Calculated properties

With MACE-MPA-0 (machine-learned potential), we obtain for Mg2CdSe3 (space group C2/m) (remark: doubtful: a label or description may not fit the structure that was computed) an enthalpy of mixing ΔH_mix from the P3121 end members CdSe and MgSe of 29.68 meV atom⁻¹.
With hybrid DFT (HSE06), we obtain for magnesium cadmium selenide (MgCd2Se3) (space group C2, No. 5) (remark: doubtful: a label or description may not fit the structure that was computed) an enthalpy of mixing ΔH_mix from the P3121 end members CdSe and MgSe of 34.42 meV atom⁻¹.